{"formula": "Cl replacing Mo at the coincidence heterointerface of the tetragonal polymorph of MoSi2, (110) face, and the Ta-terminated (0001) face of WC-prototype TaN", "case": "areal solute density 1/0.71 nm⁻², commensurate 4:9 surface cells, θ = 0.1°, ε(TaN) = 2.8%, 2.5%", "xc": "r2SCAN", "remark": "not checked against measurements; an idealized interface, with no sites tried inside the TaN", "ΔE_seg for the lowest-energy segregation site, bulk MoSi2 substitutional reference (negative = attractive) [eV]": -3.31}
{"formula": "dried amorphous SiO2 surface with strained, exposed Si and a free OH density of 1.4 nm⁻²", "case": "C atom (in C3H9HfO3; bonded to 3 H and O; C-O 1.40 Å; one of 2 alike) of reacted Hf(OMe)4 (split into C3H9HfO3 (on O and Si) and CH3O (on Si)), areal coverage of 0.69 per square nanometer", "xc": "HSE06 ΔSCF on r2SCAN+rVV10 geometries", "remark": "not checked against measurements; one small patch, and a learned potential made the glass; the surface is metastable, as it has a lower form; other products may be lower", "C 1s binding energy shift relative to C bonded to 3 H and O in gas-phase Hf(OMe)4 [eV]": -0.31}
{"formula": "initially clean Ge(100)-p(2×2) with buckled dimers after adsorption of 6.3 HCl molecules per nm²", "case": "in-plane supercell area: 1.28 nm2", "xc": "r2SCAN+rVV10", "remark": "a rebuilt layer, which a real surface needn't reach; from a provisional projection", "pre-modification mean ICOHP of the Ge-Ge back bonds that survive, at surface Ge that becomes bonded to 1 added Cl [eV]": -4.92, "mean ICOHP per intact Ge–Ge back bond in the modified surface, surface Ge carrying 1 added Cl [eV]": -5.11}
{"formula": "bare Mo(110) surface", "case": "reaction MoO2(acac)2 → C10H13MoO6* + H* (by C-H scission; MoO2(acac)2 = bis(acetylacetonato)dioxomolybdenum) at a full inhibitor layer of aniline (bound by aniline → C6H6N* + ½ H2; 2.6 per nm²), A = 1.54 nm², P = 10 Pa", "xc": "transition-state theory on optB88-vdW//r2SCAN+rVV10", "remark": "not checked against measurements; with estimated vibrations", "lg(k/s⁻¹) for the reaction starting from the adsorbed state, 250 °C": -3.8}
{"formula": "single N-for-O substitution in a low-density model of amorphous InGaZnO4 at 5.53 g/cm³", "case": "O site, originally CN = 3 with r(O–Zn) = 1.84, 1.87 Å and r(O–In) = 2.11 Å", "xc": "r2SCAN", "remark": "a learned potential made the glass; not checked against measurements, and a related check on crystals missed; a single hole may be bound too weakly; one site in one model; may include the glass's own relaxation", "donor ionization energy (+/0) [eV]": 0.60, "(0/−) charge transition level below the CBM [eV]": 0.38, "(+/0) charge transition level above the VBM [eV]": 0.89, "acceptor ionization energy (0/−) [eV]": 1.12}
{"formula": "*SiF2I2 → *SiF2I + *I on t-WSi2(112) (tetragonal phase, Si-terminated)", "xc": "rev-vdW-DF2", "remark": "this method missed its lab check", "E_a from the adsorbed reactant [eV]": 0.18, "transition-state energy referenced to the vapor-phase reactant [eV]": -0.37}
{"formula": "a-In–Ga–Zn–O with cation ratio In:Ga:Zn = 1:3:2", "case": "Zn atom (bonded to 4 O; 3.63 Å from the defect) at interstitial H (charge -1; as a hydroxyl; nearest metals Zn at 2.4 Å, In at 2.7 Å, In at 2.8 Å, Ga at 2.8 Å and Ga at 3.0 Å)", "xc": "LAK on r2SCAN geometries", "remark": "such values missed their lab check; a learned potential made the glass; it may ionize in a larger cell; metals trap two of the electrons, and in HSE06 such forms are almost never as stable as charge +1", "QCC C_Q for Zn-67 [MHz]": 18.0}
{"formula": "the (312) twin boundary in C11b MoSi2", "xc": "RPBE", "remark": "not checked against measurements", "work of separation (W_sep) [J m⁻²]": 2.31}
{"formula": "monoclinic Ga2O3", "case": "carbon in an interstitial position, ground-state configuration in each charge state", "xc": "DD-r2SCAN", "remark": "not checked against measurements", "(2+/0) charge transition level above the VBM [eV]": 4.11, "∂(ε(+2/0) − E_VBM)/∂P [meV/GPa]": 5, "d[E_C − ε(+2/0)]/dP [meV/GPa]": 39}
{"formula": "appearance of H⁺ from gaseous SiH2I under electron impact (co-products: SiHI + 2 e⁻)", "xc": "B2GP-PLYP-D3(BJ)//ωB97X-D3(BJ)", "remark": "not checked against measurements", "reaction threshold energy from thermochemistry at 0 K [eV]": 16.08}
{"formula": "bare Ru(0001) surface", "case": "bis(ethylcyclopentadienyl)ruthenium adsorbed on a full inhibitor layer of benzotriazole (bound by benzotriazole → C6H5N3*; 1.9 per nm²), less one molecule per cell,, 1.57 nm² periodic slab model", "xc": "transition-state theory on r2SCAN+rVV10", "remark": "not checked against measurements; with estimated vibrations", "k_B T² d ln k_des/dT for molecular desorption at 250 °C [eV]": 1.66, "log₁₀ of the Arrhenius prefactor for desorption of the intact molecule, in s⁻¹, at 250 °C": 18.5, "log10 of the molecular desorption rate constant in s⁻¹ at 150 °C": -1.3, "log10 of the molecular desorption rate constant in s⁻¹ at 250 °C": 2.5, "log10 of the molecular desorption rate constant in s⁻¹ at 350 °C": 5.0}
{"formula": "benzaldehyde adsorbed on TiN(111), with a full layer of O in the places of the next N", "case": "undissociated, 1.08 molecules/nm²", "xc": "vdW-DF2", "remark": "not checked against measurements; an idealized termination; a bond of the surface opens", "E_ads (negative for stable adsorption) [eV]": -1.54}
{"formula": "SiO2 on fully relaxed (001) Si0.5Ge0.5", "case": "Ge atom (bonded to 2 Si at 2.41 to 2.47 Å and 1 Ge at 2.50 Å; 0.0 Å from the defect's centre; 1.0 Å into the Si0.5Ge0.5 from the interface) at a Ge dangling bond (backed by two Si and one Ge) (charge -1; 1.0 Å into the Si0.5Ge0.5 from the interface) in a stack", "xc": "PBEsol ΔSCF on HSE06 geometries", "remark": "atoms' shifts narrowly missed their lab check; one small model of the interface; the alloy is an ordered stand-in", "E_B(Ge 2p) − ⟨E_B⟩(Ge 2p inside defect-free Si0.5Ge0.5) [eV]": -1.24, "initial-state term of the Ge 2p XPS chemical shift, measured from the mean peak position within the Si0.5Ge0.5 layer of the defect-free model [eV]": -1.27, "final-state shift ΔE_fin(Ge 2p) relative to the defect-free Si0.5Ge0.5 interior mean [eV]": 0.03}
{"formula": "amorphous Al2O3 with 7.2 OH per nm²", "case": "reaction [C6H6N]* + Mo(NtBu)2(NMe2)2 → NMe2* + [C6H6N]Mo(NtBu)2(NMe2) (Mo(NtBu)2(NMe2)2 = bis(tert-butylimido)bis(dimethylamido)molybdenum) at a full inhibitor layer of aniline (bound by aniline + OH* → C6H6N* + H2O; 4.5 per nm²), 1.11 nm² cell, gas at 10 Pa", "xc": "transition-state theory on ωB97M-V//r2SCAN+rVV10", "remark": "not checked against measurements; a higher saddle may lie on the way; a surface atom is drawn up, over an unknown barrier; an inhibitor lifts off the surface, over an unknown barrier; crowded by its periodic images; from a constrained structure, not a true saddle; includes a rearrangement of the surface; one patch of a glass that a learned potential made; the slab has a lower form; the top may be a constrained point on the way into the layer; with estimated vibrations", "log10 of the net turnover frequency in s⁻¹ at 150 °C, neglecting competing reactions": -41.6, "log10 of the net turnover frequency in s⁻¹ at 250 °C, neglecting competing reactions": -33.2, "log10 of the net turnover frequency in s⁻¹ at 350 °C, neglecting competing reactions": -27.6}
{"formula": "the gas-phase dissociation TeMe(NCO)⁻ → Te(NCO) + CH3⁻", "xc": "ωB97M-V//ωB97X-D3(BJ)", "remark": "not checked against measurements", "ΔE of dissociation at 0 K [eV]": 3.58}
{"formula": "HexSH adsorbed on W(110), with half a layer of O in threefold hollows (2×1)", "case": "coverage 0.88 per nm², reacted: split into C6H13S (on W) and H (on W), 1 S-H bond opened", "xc": "rev-vdW-DF2", "remark": "not checked against measurements; other products may be lower", "reactive adsorption energy relative to the gas-phase molecule (negative = exothermic) [eV]": -2.66}
{"formula": "a single Cu adatom on Cu(111) with Co in a quarter of its top layer", "xc": "PBEsol", "remark": "not checked against measurements; the program warned about an electronic state; the added element's arrangement is assumed", "E_d (hopping, easiest direction) [eV]": 0.191}
{"formula": "aqueous cleavage of the Hf-O bond of Hf(OH)3-OTi(OH)3 (a cluster model of doped or mixed HfO2) by HF with H3O⁺", "case": "via initial addition of the incoming ligand to the metal, 1 M etchant as a preformed complex, 3 added explicit waters", "xc": "r2SCAN-D4/SMD//B3LYP-D4", "remark": "this method missed its lab check; no saddle was found, so a constrained structure stands in for it; includes the metal's uptake of water; the metal may hold too few waters; forms with a further bridge, which can be much lower, were left out", "TS3 free energy vs. free reactants (Hf-O bond rupture, 25 °C) [kJ/mol]": -53.5}
{"formula": "isolated Sc⁰–Ba⁰ atom pair", "case": "lowest state found, V(r)/(Z_1Z_2e²/4πε_0r)", "xc": "scalar-relativistic r2SCAN", "remark": "not checked against measurements", "screening function φ(2 Å)": 0.000394, "screening function φ(2.2 Å)": 0.000142, "screening function φ(2.4 Å)": -8.31e-06, "screening function φ(2.6 Å)": -9.49e-05}
{"formula": "anatase TiO2 supercell of 16 formula units with 1 Al and 1 Sb substituting for Ti", "case": "lowest arrangement found, stress-free, space group Pmm2, the ideal anatase cell's axes a ≤ b, single domain at 0 K and fixed strain", "xc": "r2SCAN+rVV10 with PBEsol's Born charges and ε∞", "remark": "this method missed its lab check", "large-signal permittivity along b over ±1 MV/cm": 46.8, "b-axis polarization induced by an electric field of 1 MV/cm [μC/cm²]": 4.06, "stored energy density U under an electric field of 1 MV/cm along b [J/cm³]": 2.03}
{"formula": "gas-phase dissociation Ru(MeCp)2 → Ru(MeCp) + MeCp", "xc": "B2GP-PLYP-D3(BJ)//ωB97X-D3(BJ)", "remark": "not checked against measurements", "bond strength (BDE, 0 K) [eV]": 6.29}
{"formula": "decomposition of surface-bound CH3NCH to CH2NCH* and H* on Ru/Si-terminated CsCl-type RuSi (110)", "xc": "optB88-vdW//rev-vdW-DF2", "remark": "the same calculation in rev-vdW-DF2 missed its lab check", "E_a from the adsorbed reactant [eV]": 1.33}
{"formula": "the gas-phase dissociative ionization e⁻ + GaClI → GaI⁺ + Cl + 2 e⁻", "xc": "r2SCAN-D4//ωB97X-D3(BJ)", "remark": "not checked against measurements", "reaction threshold energy from thermochemistry at 0 K [eV]": 11.46}
{"formula": "diamond cubic Si", "sg": "Fd-3m", "case": "Te on Si's site next to a vacancy of Si, charge -1, spin 1/2, about Cs symmetry, nucleus: Si with 3 Si at 2.36 to 2.40 Å, with the most spin, mean of 2 alike", "xc": "HSE06", "remark": "the isotropic part lacks core polarization", "²⁹Si isotropic hyperfine coupling constant [MHz]": -349, "axial component b of the ²⁹Si hyperfine tensor (A∥ = a + 2b) [MHz]": -23.7}